Q: What does GGA-PBEsol give for molybdenum vanadium nitride (MoVN2) (#123)?
A: The DOS near E_F (about ±0.2 eV) is 0.808 states/eV per atom and the average v_F is 3.950 10⁵ m/s.

Q: What does GGA-PBEsol give for CdMnZnS3 (Imm2) (-0.75% biaxial strain in the (001) plane) (remark: doubtful)?
A: The orientationally averaged effective hole mass (harmonic average) is 2.550 mₑ.